{"compound": "CuPt-ordered In0.5Ga0.5Sb(11-20)", "system": "11.4 Å film", "method": "AM05", "electron affinity [eV]": 4.04}
{"compound": "ordered Sc0.5In0.5N(110)", "space_group": "P4/mmm, tetragonal", "system": "9.1 Å film", "method": "DFT (r2SCAN)", "electron affinity [eV]": 3.45}
{"compound": "alpha-cristobalite SiO2", "space_group": "P41212", "system": "(001) surface, 8.9 Å film", "method": "DFT-LDA", "electron affinity [eV]": 4.87, "measured": "SiO2 (amorphous): electron affinity 0.9 eV (300 K, approximate)"}
{"compound": "ordered AlAs0.5P0.5(11-20)", "space_group": "P3m1, trigonal", "system": "7.9 Å film", "method": "HSE06@PBE", "electron affinity [eV]": 3.55}
{"compound": "Ga6P5As", "space_group": "C2", "system": "(100) surface, 17.6 Å film", "method": "DFT (PBE)", "electron affinity [eV]": 4.14}
{"compound": "ordered Ga0.25Al0.75N(010)", "space_group": "Cm, monoclinic", "system": "7.8 Å film", "method": "HSE06@PBE", "electron affinity [eV]": 2.85}
{"compound": "GaAlN2", "space_group": "P3m1", "system": "(11-20) surface, 4.7 Å film", "method": "DFT (PBEsol)", "electron affinity [eV]": 3.90}
{"compound": "monoclinic GaAlO3", "space_group": "C2/m", "system": "(001) surface, 5.6 Å film", "method": "DFT (PBEsol)", "electron affinity [eV]": 4.58}